At the LDA level, the neutral bismuth self-interstitial in ikunolite (Bi$_{4}$S$_{3}$) [R-3m] (Bi-rich limit, 28-atom supercell) (remark: doubtful: it includes the strain energy of another functional's geometry) shows a formation energy of 1.4 eV.
According to r2SCAN, a neutral oxygen vacancy defect (site 3 of 4) in monoclinic SnSi$_{3}$O$_{8}$ [C2] (24-site supercell, all Δμ = 0 relative to the elemental phases) has a formation energy of 3.8 eV.
According to r2SCAN+rVV10, neutral antisite silicon on the technetium sublattice in cubic TcSi [P2$_{1}$3] (Tc-rich limit, 32-atom supercell) (remark: doubtful: it includes the strain energy of another functional's geometry) has a formation energy of 2.7 eV.
At the HSE06 level, a neutral selenium vacancy defect (site 2 of 4) in triclinic TaMo$_{3}$Se$_{4}$Te$_{4}$ [P1] (24-site supercell, all Δμ = 0 relative to the elemental phases) (remark: doubtful: it includes the strain energy of another functional's geometry) shows a formation energy of 2.7 eV.